| compound | symmetry | method | mean atomic volume [Å3/atom] |
|---|---|---|---|
| CdZr3O | Cmcm | DFT (r2SCAN) | 18 |